Calculated properties

P substituting for As (P<sub>As</sub>) (5-fold site) in Ni<sub>3</sub>PdTiZrHfAs<sub>4</sub> (P1, no. 1) (1 in 12) was studied in HISS+SOC, where its calculated highest occupied to lowest unoccupied eigenvalue gap equals 0.000 eV. Al<sub>2</sub>Ga<sub>2</sub>N<sub>3</sub>P (Cmm2, no. 35) was studied in WC, where its calculated highest occupied to lowest unoccupied eigenvalue gap equals 0.180 eV. Rh substituting for In (Rh<sub>In</sub>) (site 1 of 2) in bixbyite indium sesquioxide (1 in 16) was studied in PBE0, where its calculated highest occupied to lowest unoccupied eigenvalue gap equals 2.547 eV. B substituting for Si in Mg2SiO4 (Cmc21) (1 in 6) was studied in DD-RSH-CAM, where its calculated highest occupied to lowest unoccupied eigenvalue gap equals 5.821 eV, its total spin moment per cell equals 1 Bohr magnetons and its highest spin magnetic moment among all atomic sites equals 0.684 Bohr magnetons. Within SOGGA, Cd substituting for In (Cd<sub>In</sub>) (site 3 of 3) in ordered In<sub>0.75</sub>Ga<sub>0.25</sub>P<sub>0.5</sub>As<sub>0.5</sub> (P-4m2, no. 115) (1 in 12) is found to have a calculated highest occupied to lowest unoccupied eigenvalue gap of 0.000 eV. As substituting for Te (As<sub>Te</sub>) (5-fold site) in Fr<sub>2</sub>Te<sub>3</sub> (Cc, no. 9) (1 in 18) was studied in DFT-PBEsol, where its calculated highest occupied to lowest unoccupied eigenvalue gap equals 0.172 eV. Within HISS, Cr substituting for Cu in AgCu2BiF8 (I422) (1 in 4) is found to have a calculated highest occupied to lowest unoccupied eigenvalue gap of 3.112 eV, a total spin moment per cell of 7 Bohr magnetons and a highest spin magnetic moment among all atomic sites of 3.286 Bohr magnetons. N substituting for O (N<sub>O</sub>) (site 1 of 3) in strontium gallate (SrGa<sub>2</sub>O<sub>4</sub>) (Ama2, no. 40) (1 in 24) was studied in DD-RSH-CAM, where its calculated highest occupied to lowest unoccupied eigenvalue gap equals 4.885 eV, its total spin moment per cell equals 1 Bohr magnetons and its highest spin magnetic moment among all atomic sites equals 0.691 Bohr magnetons. Se substituting for C (Se<sub>C</sub>) in 3R beta-CuCNS (25% Se) was studied in CAM-B3LYP, where its calculated highest occupied to lowest unoccupied eigenvalue gap equals 3.789 eV. Al substituting for Ga (site 6 of 6) in Ga6NP2As3 (Pm) (1 in 12) was studied in DFT (LDA), where its calculated highest occupied to lowest unoccupied eigenvalue gap equals 0.000 eV. Cu substituting for Pb (Cu<sub>Pb</sub>) (site 3 of 3) in Sn<sub>2</sub>Pb<sub>3</sub>S<sub>4</sub>Se (C2, no. 5) (1 in 15) was studied in DFT-HSE06, where its calculated highest occupied to lowest unoccupied eigenvalue gap equals 0.000 eV. Within DD-PBE0, a neutral N vacancy (V<sub>N</sub>) in FeMgCs<sub>2</sub>C<sub>6</sub>N<sub>6</sub> (Fm-3m, no. 225) (32-atom cell) is found to have a calculated highest occupied to lowest unoccupied eigenvalue gap of 3.730 eV, a total spin moment per cell of 1 Bohr magnetons and a highest spin magnetic moment among all atomic sites of 0.507 Bohr magnetons.